AuRb4OI in Cmcm by r2SCAN+rVV10 -> electrons per atom (filled shells, I 5p) 5.7, band centre from the valence band top (filled shells, I 5p) -3.73 eV